Computed values

- HfTaS2Te2, 2D slab: DFT-PBE (remark: doubtful) average DOS within approximately ±0.4 eV of the Fermi level 0.442 states/eV per atom
- (11-20) hexagonal nickel monosulfide surface, film 5.1 angstroms in thickness: DFT (LDA) average DOS within approximately ±0.4 eV of the Fermi level 0.752 states/eV per atom